Simulation summary

Within GGA-PBE, Zr3Si3N8 (space group R3) is found to have an electron band mass of 0.96 mₑ. Within optB88-vdW, Hf2ZrSi3N8 (space group P1) (+2% biaxial strain in the (010) plane, other dimensions held) (remark: doubtful) is found to have an electron band mass of 1.14 mₑ.